NbZr2Te3SSe2 (space group Cm) by r2SCAN+D3(BJ) => ρ 5.883 g/cc, average nearest-neighbour interatomic distance 2.673 angstrom, lattice constant a 14.39 angstrom, length of lattice vector b 3.747 angstrom, β (conventional cell) 109.8 deg, Zr-site bond length averaged over the 6 nearest neighbours 2.790 angstrom
Nb3In (space group Pm-3n), +0.75% uniaxial strain along [110] by r²SCAN => ρ 8.757 g/cc, average nearest-neighbour interatomic distance 2.725 angstrom, shortest bond length from In to its first coordination sphere 2.952 angstrom, d_max from In to its first coordination shell 2.977 angstrom, average lateral strain -0.453 %
alpha-UO3 (space group P-3m1) by HSE => ρ 9.500 g/cc, average nearest-neighbour interatomic distance 2.130 angstrom, lattice constant a 3.760 angstrom, length of lattice vector c 4.083 angstrom, minimum U–neighbor distance d_min 2.041 angstrom; vs measured: density = 8.34 g/cm³ (UO3(I), hexagonal, calculated from X-ray cell, X-ray diffraction), a = 3.97, c = 4.16 Å (α)
tetragonal Li3MgCr2Pd18 (space group I4mm) by r²SCAN (remark: not the ground state) => ρ 9.786 g/cc, average nearest-neighbour interatomic distance 2.727 angstrom, lattice constant a 5.492 angstrom, length of lattice vector c 23.23 angstrom, Cr-site bond length averaged over the 12 nearest neighbours 2.744 angstrom
HgPd2Ag (space group Fm-3m) by r²SCAN => ρ 12.91 g/cc, average nearest-neighbour interatomic distance 2.792 angstrom, lattice constant a 6.448 angstrom, Hg-site bond length averaged over the 8 nearest neighbours 2.792 angstrom
cubic Cs2AuIrCl6 (space group Fm-3m) by HSE => ρ 5.348 g/cc, average nearest-neighbour interatomic distance 2.667 angstrom, lattice constant a 10.25 angstrom, Au-site bond length averaged over the 6 nearest neighbours 2.745 angstrom
PbGe3O8 (space group Immm) by r²SCAN => ρ 7.291 g/cc, average nearest-neighbour interatomic distance 1.912 angstrom, lattice constant a 6.031 angstrom, length of lattice vector b 6.380 angstrom, length of lattice vector c 6.548 angstrom, Ge-site bond length averaged over the 6 nearest neighbours 1.923 angstrom
hexagonal WFe5 (space group P-62m) by r²SCAN (remark: doubtful) => ρ 11.71 g/cc, average nearest-neighbour interatomic distance 2.444 angstrom, lattice constant a 4.367 angstrom, length of lattice vector c 3.977 angstrom, Fe-site bond length averaged over the 12 nearest neighbours 2.488 angstrom
BiGa2FeO6 (space group R3) by HSE (remark: not the ground state) => ρ 7.531 g/cc, average nearest-neighbour interatomic distance 1.984 angstrom, lattice constant a 5.271 angstrom, length of lattice vector c 13.76 angstrom, Ga-site bond length averaged over the 6 nearest neighbours 2.012 angstrom
hexagonal MoRuCo (space group P63/mmc) by r²SCAN => ρ 10.88 g/cc, average nearest-neighbour interatomic distance 2.470 angstrom, lattice constant a 4.154 angstrom, length of lattice vector c 5.229 angstrom, Mo-site bond length averaged over the 11 nearest neighbours 2.619 angstrom
monoclinic CdSnSTe (space group P21/m) by GGA-PBEsol => ρ 6.452 g/cc, average nearest-neighbour interatomic distance 2.827 angstrom, lattice constant a 7.131 angstrom, length of lattice vector b 4.162 angstrom, length of lattice vector c 7.202 angstrom, β (conventional cell) 109.8 deg
rhombohedral HgIn4As4Te (space group R3m) by r²SCAN => ρ 6.058 g/cc, average nearest-neighbour interatomic distance 2.656 angstrom, lattice constant a 4.366 angstrom, length of lattice vector c 54.16 angstrom, Te-site bond length averaged over the 4 nearest neighbours 2.836 angstrom